First-principles data

monoclinic MoSi31 (Cm); r2SCAN meta-GGA; D_calc 2.47 g/cm^3; decomposition energy ΔEd (compound minus competing phases) 146 meV atom⁻¹; atomization energy per atom 4.60 eV/atom
tetragonal Y4P3S (I4/mmm); r2SCAN meta-GGA; D_calc 4.45 g/cm^3; decomposition energy ΔEd (compound minus competing phases) -1 meV atom⁻¹; atomization energy per atom 5.75 eV/atom; density of states at the Fermi level 0.20 per eV per atom
monoclinic V5Te4 (C2/m), ISPIN = 1; r²SCAN+rVV10; D_calc 6.94 g/cm^3; atomization energy per atom 4.26 eV/atom; density of states at the Fermi level 0.939 per eV per atom
trigonal RaSr2O3 (P-3m1); r2SCAN meta-GGA; D_calc 6.50 g/cm^3; decomposition energy ΔEd (compound minus competing phases) 44 meV atom⁻¹; atomization energy per atom 5.03 eV/atom
monoclinic La18Ni12O41 (Cm); r²SCAN+U; D_calc 6.98 g/cm^3; decomposition energy ΔEd (compound minus competing phases) 17 meV atom⁻¹
monoclinic Sr3WO6 (P2_1/c); r²SCAN+rVV10; D_calc 6.17 g/cm^3; decomposition energy ΔEd (compound minus competing phases) 12 meV atom⁻¹; atomization energy per atom 6.17 eV/atom
rhombohedral Cu3TaSe3S (R3m); r2SCAN meta-GGA; D_calc 6.00 g/cm^3; decomposition energy ΔEd (compound minus competing phases) -1 meV atom⁻¹; atomization energy per atom 4.40 eV/atom
YTiNi (P4/nmm); revTPSS; D_calc 5.68 g/cm^3; density of states at the Fermi level 1.00 per eV per atom
cubic Er2HgS4 (Fd-3m); r²SCAN+rVV10; D_calc 6.39 g/cm^3; decomposition energy ΔEd (compound minus competing phases) 10 meV atom⁻¹
Nd6OsTe2 (P-62m); r2SCAN meta-GGA; D_calc 8.23 g/cm^3; decomposition energy ΔEd (compound minus competing phases) 7 meV atom⁻¹; density of states at the Fermi level 0.80 per eV per atom
ScHfGaGe3 (Amm2); DFT (PBEsol); D_calc 8.11 g/cm^3; decomposition energy ΔEd (compound minus competing phases) 20 meV atom⁻¹; density of states at the Fermi level 0.39 per eV per atom
hexagonal HfZr3 (P6/mmm); r2SCAN meta-GGA; D_calc 8.24 g/cm^3; decomposition energy ΔEd (compound minus competing phases) 1 meV atom⁻¹; atomization energy per atom 5.88 eV/atom; density of states at the Fermi level 0.71 per eV per atom
monoclinic Cu2HgSnTe2Se2 (C2); r²SCAN+rVV10; D_calc 6.62 g/cm^3; decomposition energy ΔEd (compound minus competing phases) 24 meV atom⁻¹; atomization energy per atom 3.07 eV/atom; density of states at the Fermi level 0.01 per eV per atom
OF2 (Aea2); r²SCAN+rVV10; D_calc 2.16 g/cm^3; decomposition energy ΔEd (compound minus competing phases) 88 meV atom⁻¹; atomization energy per atom 1.56 eV/atom
CuZr2S4 (Fd-3m); r2SCAN meta-GGA; D_calc 4.41 g/cm^3; decomposition energy ΔEd (compound minus competing phases) -1 meV atom⁻¹; atomization energy per atom 5.42 eV/atom; density of states at the Fermi level 0.40 per eV per atom
tetragonal InS (I4/mcm); r²SCAN+rVV10; D_calc 4.91 g/cm^3; decomposition energy ΔEd (compound minus competing phases) 132 meV atom⁻¹; atomization energy per atom 3.44 eV/atom; vs observed: InS (orthorhombic, Pnnm): density 5.2 g/cm³ (298 K)
Fe2O(PO4) (C2/c); r²SCAN+U; D_calc 4.11 g/cm^3; decomposition energy ΔEd (compound minus competing phases) 2 meV atom⁻¹; vs observed: Fe2O(PO4) (Pnma): density 4.18 g/cm³ (single crystal, direct density measurement)
orthorhombic Sm2Ir2Ga (Immm); r2SCAN meta-GGA; D_calc 12.02 g/cm^3; decomposition energy ΔEd (compound minus competing phases) -9 meV atom⁻¹; density of states at the Fermi level 0.52 per eV per atom
pyrochlore Y2Hf2O7; r2SCAN meta-GGA; D_calc 7.51 g/cm^3; decomposition energy ΔEd (compound minus competing phases) 33 meV atom⁻¹; atomization energy per atom 7.56 eV/atom
orthorhombic Ti3GaO (Cmcm); r2SCAN meta-GGA; D_calc 5.67 g/cm^3; decomposition energy ΔEd (compound minus competing phases) -21 meV atom⁻¹; atomization energy per atom 5.39 eV/atom; density of states at the Fermi level 0.65 per eV per atom
rhombohedral In6WO12 (R-3); r2SCAN meta-GGA; D_calc 7.55 g/cm^3; decomposition energy ΔEd (compound minus competing phases) 7 meV atom⁻¹; atomization energy per atom 4.91 eV/atom
tetragonal Y3Te4 (I4/mmm); r2SCAN meta-GGA; D_calc 5.61 g/cm^3; decomposition energy ΔEd (compound minus competing phases) 46 meV atom⁻¹; atomization energy per atom 4.70 eV/atom; density of states at the Fermi level 0.30 per eV per atom
PrCd3P3 (P63/mmc); r2SCAN meta-GGA; D_calc 5.61 g/cm^3; decomposition energy ΔEd (compound minus competing phases) -18 meV atom⁻¹
trigonal Zn35MnO36 (P3m1); r2SCAN meta-GGA; D_calc 5.68 g/cm^3; decomposition energy ΔEd (compound minus competing phases) 2 meV atom⁻¹; atomization energy per atom 3.82 eV/atom
orthorhombic Mg3Al2Ge3 (Pnma); r2SCAN meta-GGA; D_calc 3.69 g/cm^3; decomposition energy ΔEd (compound minus competing phases) 83 meV atom⁻¹; atomization energy per atom 3.12 eV/atom; density of states at the Fermi level 0.14 per eV per atom
trigonal NiSnTeO6 (P-31c); r²SCAN+U; D_calc 6.72 g/cm^3; decomposition energy ΔEd (compound minus competing phases) 40 meV atom⁻¹
rhombohedral GeAsTe3 (R-3); r²SCAN+rVV10; D_calc 5.85 g/cm^3; decomposition energy ΔEd (compound minus competing phases) 10 meV atom⁻¹; atomization energy per atom 2.95 eV/atom
trigonal La2EuO3 (P-3m1); r²SCAN+rVV10; D_calc 8.01 g/cm^3; decomposition energy ΔEd (compound minus competing phases) 5 meV atom⁻¹; atomization energy per atom 6.36 eV/atom; density of states at the Fermi level 0.36 per eV per atom
rhombohedral Sc8ZrSi2N6 (R-3); r2SCAN meta-GGA; D_calc 3.99 g/cm^3; atomization energy per atom 6.10 eV/atom; density of states at the Fermi level 0.335 per eV per atom
orthorhombic SrRhBi (Pnma); r2SCAN meta-GGA; D_calc 8.78 g/cm^3; decomposition energy ΔEd (compound minus competing phases) 72 meV atom⁻¹; atomization energy per atom 3.78 eV/atom; density of states at the Fermi level 0.59 per eV per atom
monoclinic Sc3Se2S2 (C2/m); r2SCAN meta-GGA; D_calc 3.98 g/cm^3; decomposition energy ΔEd (compound minus competing phases) 3 meV atom⁻¹; atomization energy per atom 5.39 eV/atom; density of states at the Fermi level 0.29 per eV per atom
triclinic Ca8La8Mn7Fe8NbO48 (P1); r²SCAN+U; D_calc 5.65 g/cm^3; decomposition energy ΔEd (compound minus competing phases) 9 meV atom⁻¹